| compound | symmetry | case | functional | remark | result |
|---|---|---|---|---|---|
| aluminum- and gadolinium-doped Pca2_1 ZrO2 with the two dopants on 3.12% and 3.12% of the cation sites respectively and 1.56% of the O sites vacant for charge compensation | - | zero stress, single Zr30AlGdO63 SQS, single domain, axis 1 ∥ long axis, axis 3 ∥ P (fluorite reference) | r2SCAN | not checked against measurements | elastic stiffness C44 76 GPa; elastic stiffness C55 65 GPa; elastic stiffness C66 103 GPa |
| B1 MgO with 4 substitutional Be on the Mg sublattice per 16-formula-unit supercell | - | single SQS realization, relaxed to zero stress then held at constant strain, P1 symmetry, a ≤ b ≤ c in the pseudocubic frame, monodomain state at 0 K | LDA | not checked against measurements; r2SCAN+rVV10 misses the rise in permittivity seen in real (Be,Mg)O films | effective dielectric constant along the c axis over a ±1 MV/cm field range 10.0; induced polarization ΔPc (E ∥ c, 1 MV/cm) 0.80 μC cm⁻²; volumetric capacitive energy density at 1 MV cm⁻¹ along c 0.40 J/cm³ |
| cubic zinc-blende GaN with 33.3% of the cations substituted by Yb | - | 0 GPa, Ga32Yb16N48 quasirandom supercell, single configuration | LDA | not checked against measurements | energy relative to the wurtzite-type (B4) structure 63.0 meV per formula unit |
| Pca2₁ HfO2 with 6.25% Mg on cation sites, compensated by vacancies on 3.12% of O sites | - | fully relaxed at zero stress, one Hf30Mg2O62 special quasirandom structure, uniform switching path that exchanges the polar and spacer layers | HSE06 on r²SCAN+rVV10 geometries | another path to the same state is lower | calculated band-gap energy (at the transition state) 5.26 eV |
| rutile TiO2 supercell (8 formula units) with 1 La and 1 Ta substituting for Ti atoms | - | stress-free P1 structure, lowest-energy arrangement identified | r²SCAN+rVV10 | not checked against measurements; the rutile cell is partly reconstructed | CN_eff(La) 6; maximum displacement of lanthanum atoms from their ideal sites 0.27 Å; ⟨Ta–X⟩ bond length 1.981 Å; shortest Ta–ligand distance 1.931 Å; CN_eff(Ta) 5.9; maximum displacement of tantalum atoms from their ideal sites 0.12 Å |
| bare NiSi(010), in the setting Pnma, whose b is the shortest axis | - | surface Ni atom (bonded to 5 Si; 0.1 Å below the surface's top heavy atom; one of 4 alike) | r²SCAN on r²SCAN+rVV10 geometries | the thin slab distorts; the surface is metastable, as it has a lower form | ground-state partial charge on Ni from Bader analysis -0.31 e; Bader atomic charge q(Ni) in the core-hole final state, hole charge counted 0.03 e |
| bare NiAl(110) | - | surface Ni atom (bonded to H, 6 Al and 4 Ni, and to Si of the adsorbate; level with the adsorbate-free surface's top heavy atom; one of 2 alike) beside intact adsorbed SiH4, coverage 1.08 per nm² | r²SCAN ΔSCF on r²SCAN+rVV10 geometries | its lab check passed, but had no case like this; partly dissociated, with a bond stretched by over 18% | BE(Ni 2p3/2) relative to the Fermi edge with single-line experimental calibration 853.39 eV; Ni 2p3/2 CLS relative to the substrate component 0.51 eV; initial-state contribution to the Ni 2p3/2 core-level shift relative to the substrate peak 0.54 eV; final-state contribution to the Ni 2p3/2 core-level shift relative to the substrate peak -0.03 eV |
| Al(acac)(CH3) adsorbed on Al-terminated RuAl(100) | - | acac: acetylacetonate | r²SCAN+rVV10//rev-vdW-DF2 | the same calculation in rev-vdW-DF2 missed its lab check | formation energy ΔEf with respect to solid aluminum and gaseous CH4, H2O and H2 2.57 eV |
| Σ83 (735)[11-2] symmetric tilt grain boundary in fluorite NiSi2 | - | - | PBEsol | not checked against measurements | work of separation per unit area 2.00 J m-2 |
| reaction NbBr5(g) + Si2Cl6(g) + 11/2 H2(g) → NbSi2(s) + 5 HBr(g) + 6 HCl(g) | - | - | ωB97M(2) with measured sublimation enthalpies and rev-vdW-DF2's formation energy of the solid | the same calculation in ωB97M-V missed its lab check | 298 K reaction enthalpy 5.39 eV |
| amorphous ternary oxide containing gallium and zinc in a mole ratio of 5 to 1 | - | Ga atom (bonded to 4 O; 3.95 Å from the defect) at interstitial H (charge -1; as a hydroxyl; nearest metals Ga at 2.3 Å, Zn at 2.4 Å, Ga at 2.5 Å, Ga at 2.6 Å and Ga at 2.7 Å) | HSE06 on r²SCAN geometries | such values missed their lab check; a learned potential made the glass; metals trap two of the electrons, and in HSE06 such forms are almost never as stable as charge +1; includes a lasting rearrangement of the glass | ⁷¹Ga quadrupolar coupling constant C_Q -20.4 MHz |
| gas-phase dissociative electron attachment e⁻ + OSiMe3 → SiMe3⁻ + O | - | parent molecule: trimethylsiloxyl radical | CCSD(T)//ωB97X-D3(BJ) | not checked against measurements | thermochemical threshold Eth(0 K) 3.99 eV |
| CH2CHCH* on the Si-terminated hexagonal MoSi2(10-11) surface | - | - | r²SCAN+rVV10//rev-vdW-DF2 | the same calculation in rev-vdW-DF2 missed its lab check | E_f (vs. CH4(g), H2(g)) 2.62 eV |
| hexagonal ruthenium metal (Ru) | P63/mmc, #194 | adsorbed F* on the (0001) facet, close-packed type A step with a fourfold microfacet, unreconstructed (01-19) vicinal slab, step types alternating between A and B, terraces of mean width 10.5 Å, 8.1 Å of step length per F atom | PBEsol | not checked against measurements | E_terrace − E_step (total energies at the most stable site of each kind, positive if the step is preferred) 0.54 eV; step energy change Δβ per unit length (F moved from terrace to step) -67 meV/Å; log10 enrichment factor of the preferred step site over the preferred terrace site from dilute-limit Boltzmann statistics at 25 °C 9.2; log10 enrichment factor of the preferred step site over the preferred terrace site from dilute-limit Boltzmann statistics at 200 °C 5.8; log10 enrichment factor of the preferred step site over the preferred terrace site from dilute-limit Boltzmann statistics at 400 °C 4.1 |
| H-terminated Si0.5Ge0.5(100)-(2×1) with one H per dimer atom | - | etch step (*Ge)(*GeH)(*Si)SiH + H2O(g) → (*Ge)(*GeH)SiH(OH) + *SiH (H2O breaking the Si-Si back bond), scission of the 2.36 Å bond at the Si center initially coordinated by one H (1.49 Å), one Si (2.36 Å) and two Ge (2.40, 2.45 Å), 1.22 nm² cell | transition-state theory on rev-vdW-DF2//r²SCAN+rVV10 | r2SCAN+rVV10 missed its lab check on barriers; one random arrangement of the alloy | log10(r/s⁻¹) for barrier crossing per vacant site from the gas at 1 Torr and 25 °C -18.3; log10(r/s⁻¹) for barrier crossing per vacant site from the gas at 1 Torr and 250 °C -9.5; log10(r/s⁻¹) for barrier crossing per vacant site from the gas at 1 Torr and 600 °C -4.6; log10 k (k in s⁻¹, reaction from the adsorbed state, 25 °C) -12.2; log10 k (k in s⁻¹, reaction from the adsorbed state, 250 °C) -2.2 |
| thermal ALD of Al3Ti on Al-terminated Al3Ti(110) from TiCpCl3, then Al(CH3)3 | - | doses: 10 Pa for 2 s then 100 Pa for 10 s, with 5 s purges | a mean-field microkinetic model on rev-vdW-DF2 (worse than guessing on published processes) | this model missed its lab check; the model has no sink for the precursor's carbon, so any that stays limits growth; saturation is unsure, as dense layers rebuild the surface; no growth of Al3Ti, with solid C favoured; that may be false, as this functional puts deposition too far uphill; the co-reactant alone keeps depositing its own metal | net Al growth per cycle at 400 °C 0.00 atoms/nm²; net Ti growth per cycle at 400 °C 0.00 atoms/nm² |
| gaseous TiCl3(SMe) | - | name: trichloro(methanethiolato)titanium | ωB97M-V without VV10//ωB97X-D3(BJ) | - | μ_tot 2.16 D |
| hexagonal In3Sr | P63/mmc, #194 | r2SCAN-relaxed structure | LAK + Boltzmann transport with a constant mean free path | the same calculation in r2SCAN missed its lab check | ordinary low-field Hall coefficient RH for B ∥ a at 295 K (negative for electrons) 2.49 ×10⁻¹⁰ m³/C; initial slope dρ_H/dB of the ordinary Hall resistivity at 295 K for B ∥ c (negative if electron-like) 7.74 ×10⁻¹⁰ m³/C; direction-averaged ordinary low-field Hall coefficient RH at 295 K (negative for electrons) 4.24 ×10⁻¹⁰ m³/C |
| CO adsorbed on C-precovered Mo(110) with 5.3 C atoms per nm² | - | A = 1.12 nm² | rev-vdW-DF2 | this method missed its lab check on clean surfaces; the surface itself rearranges; the layer has a lower arrangement that the search missed | adsorption energy E_ads (negative = bound) -2.19 eV; weakening of adsorption relative to the clean surface (positive if weaker) -0.21 eV |
| monoclinic HfO2(010) between Pt(111) electrodes | - | model's 47 O atoms bonded to four Hf in the monoclinic HfO2(010) in a stack | PBEsol on r²SCAN geometries | atoms' shifts narrowly missed their lab check; one small model of the interface; the shift's zero is unsure by a few tenths of an eV | mean ΔEB(O 1s) (initial state, relative to mean EB at 3–5.5 Å from the metal in monoclinic HfO2(010)) 0.23 eV; O 1s ΔBE (initial state, minimum, ref. mean BE in m-HfO2(010) at 3–5.5 Å from the metal) 0.02 eV; maximum initial-state O 1s core-level shift relative to the mean line in monoclinic HfO2(010) at 3 to 5.5 Å from the metal 0.45 eV |
| amorphous phase of In-Ga-Zn-O with 1:1:2 cation stoichiometry | - | O atom (bonded to 2 In and 2 Zn; 3.18 Å from the defect) at interstitial H (charge -1; as a hydroxyl; nearest metals Zn at 2.4 Å, Ga at 2.6 Å, Ga at 2.7 Å, Zn at 3.0 Å and Ga at 3.0 Å) | r2SCAN | such values missed their lab check; a learned potential made the glass; metals trap two of the electrons, and in HSE06 such forms are almost never as stable as charge +1; the sign means little, as η is near 1 | ¹⁷O quadrupole coupling constant (C_Q) -2.05 MHz; asymmetry ηQ of the quadrupole coupling tensor 0.93 |
| gaseous ZnEt(NHMe) | - | name: ethyl(methylamido)zinc | PBE0-D3(BJ)//ωB97X-D3(BJ) | not checked against measurements | VIE 7.87 eV; adiabatic ionization energy 7.63 eV |
| monoclinic boron carbide (B4C) | Cm, #8 | interstitial Si atom (Si_i) | r2SCAN | - | Si–C nearest-neighbour bond length for charge +4 1.83 Å; Si–C nearest-neighbour bond length for charge +2 1.91 Å; Si–B nearest-neighbour bond length for charge -1 1.82 Å |
| pristine tungsten (110) substrate | - | F atom (in F4Mo; bonded to Mo) of reacted MoF6 (split into F4Mo (on W) and 2 × F (on W)), at a coverage of 0.88/nm² | RPBE ΔSCF on r²SCAN+rVV10 geometries | not checked against measurements; other products may be lower | ΔEB(F 1s) relative to Mo-bonded F in MoF6 gas with the surface's pre-adsorption work function added -4.53 eV |
| Al0.75Sc0.25N in the flat-layer P6_3/mmc-type hexagonal structure (planarity imposed), 8.33% of cation sites occupied by Ga | - | wz (0001) in-plane lattice, ε∥ = -3%, 1 SQS, Al32Sc12Ga4N48 | r²SCAN+rVV10 | - | CN_eff(N) 3.0; mean interatomic distance from N to its bonded neighbors 1.805 Å |
| cubic gallium(III) arsenide | - | Ga-site B (BGa), zero net charge | PBEsol (partly with r²SCAN force constants) + T-matrix | not checked against measurements | resonance frequency for phonon scattering 3.5 THz |
| polar orthorhombic (Pca21) HfO2 with Ba on 3.12% of the cation sites and compensating vacancies on 1.56% of the O sites | - | (001) film at -2% biaxial strain, one quasi-random Hf31BaO63 cell, single domain, axis 1 the long one and 3 along the polarization as counted from fluorite | LDA | not checked against measurements | elastic stiffness C44 97 GPa; elastic stiffness C55 103 GPa; elastic stiffness C66 144 GPa |
| bare amorphous InGaZnO4 | - | N atom (bonded to 2 C and Hf, and to Zn of the surface) of intact adsorbed Hf(NMe2)4, coverage 0.86 per nm² | r²SCAN ΔSCF on r²SCAN+rVV10 geometries | not checked against measurements; one small patch, and a learned potential made the glass; partly dissociated, with a bond stretched by over 18% | ΔEB(N 1s) vs. N bonded to 2 C and 1 Hf in Hf(NMe2)4(g) 1.43 eV; N 1s binding-energy shift excluding final-state relaxation (reference: N bonded to 2 C and Hf in the gas-phase Hf(NMe2)4 precursor) 2.53 eV; part of the N 1s core-level shift arising from screening of the core hole, referenced to N bonded to 2 C and Hf in tetrakis(dimethylamino)hafnium vapor -1.10 eV |
| the reaction CoI2* → CoI* + I* on Si-terminated CoSi2(111) | - | - | r²SCAN+rVV10//rev-vdW-DF2 | this method puts whole depositions too far uphill | ΔrE for separately adsorbed species -0.04 eV |
| OH-terminated amorphous Al2O3 (7.2 OH nm⁻²) | - | bis(ethylbenzene)molybdenum adsorbed on a full inhibitor layer of aniline (bound by aniline + OH* → C6H6N* + H2O; 4.5 per nm²), less one molecule per cell,, supercell area of 1.11 nm² | HSE06-D3(BJ)//r²SCAN+rVV10 | not checked against measurements; one patch of a glass that a learned potential made; the slab has a lower form | molecular E_ads, negative for exothermic adsorption -0.97 eV |
| CN adsorbed on Al/Ir-terminated IrAl(110) | - | A = 1.02 nm² | rev-vdW-DF2 | not checked against measurements | coverage-dependent average formation energy per adsorbate, θ = 1.0 nm⁻², relative to CH4, NH3 and H2 in the gas phase 2.17 eV; coverage-dependent average formation energy per adsorbate, θ = 2.0 nm⁻², relative to CH4, NH3 and H2 in the gas phase 2.14 eV; coverage-dependent average formation energy per adsorbate, θ = 2.9 nm⁻², relative to CH4, NH3 and H2 in the gas phase 2.11 eV; coverage-dependent average formation energy per adsorbate, θ = 3.9 nm⁻², relative to CH4, NH3 and H2 in the gas phase 2.11 eV; coverage-dependent average formation energy per adsorbate, θ = 5.9 nm⁻², relative to CH4, NH3 and H2 in the gas phase 2.19 eV; coverage-dependent average formation energy per adsorbate, θ = 6.8 nm⁻², relative to CH4, NH3 and H2 in the gas phase 2.27 eV |
| hydrogenated amorphous silicon carbon nitride (SiCN:H) with 39 at.% H (model composition Si36N22C28H54) | - | reaction Si-H + H2S → Si-SH + H2 of one molecule with one Si-H bond, scissile bond 1.5 Å, one site picked for a low-lying TS, Si reaction center bound to 2 H, 1 N and 1 C, departing H bound to 1 Si | transition-state theory on r²SCAN+rVV10 | not checked against measurements; the glass is a bond-switching model; may be several orders of magnitude too high; no tunnelling or back reaction | common logarithm of the rate constant in s⁻¹ at T = 25 °C, given a molecule neighboring the bond -17.7; log10 per-bond rate (s⁻¹, equilibrated with 1 bar of gas, 25 °C) -17.9 |